Calculated properties

Calculations on the reaction ScI3(g) + 5/2 SiH3Cl(g) → ScSi(s) + 3/2 SiI2(g) + 5/2 H2(g) + 5/2 HCl(g) with CCSD(T) with measured sublimation enthalpies and rev-vdW-DF2's formation energy of the solid yield a reaction enthalpy at 298 K of 4.10 eV. With ωB97M-V with measured sublimation enthalpies and rev-vdW-DF2's formation energy of the solid, we obtain for the reaction Ti(CH3)2Cp2(g) + 2 SiH3N(CH3)2(g) → TiSi2(s) + 2 CpH(g) + 2 CH3NCH2(g) + 1/2 C2H4(g) + 3 H2(g) + CH4(g) (remark: this method missed its lab check) a reaction enthalpy at 298 K of 2.07 eV.